DFT results

anatase O2Ti (I41/amd, tetragonal) (uniaxial ε_[001] = +2%, ε⊥ = 0) was studied in LDA, where its minimum optical phonon frequency ω_min at the Γ point (imaginary modes negative) equals 152.9 cm-1.
tetragonal BCuS2 (I-42d, tetragonal) (+2.4% biaxial (001) strain at constant perpendicular cell length) was studied in PBEsol, where its minimum optical phonon frequency ω_min at the Γ point (imaginary modes negative) equals 93.52 cm-1, its ⟨ε∞⟩ equals 8.447 and its direction-averaged n(0) equals 2.906.